formula; system; method; remark; electron transfer upward from layer 1 to layer 2 [×10¹² cm⁻²]; electron transfer upward from layer 2 to layer 3 [×10¹² cm⁻²]
stack of MoS2, WS2 and WS2 (bottom to top) in AbA BcB CbC stacking; sites lettered from the bottom, anions in capitals, strained to a common lattice; r2SCAN+rVV10; not checked against measurements; 0.69; 0.04
trilayer with WSe₂ outer layers, a MoSe₂ middle layer and an AbA CaC AbA arrangement; sites lettered from the bottom, anions in capitals, strained to a common lattice; r2SCAN+rVV10; not checked against measurements; -0.47; 0.47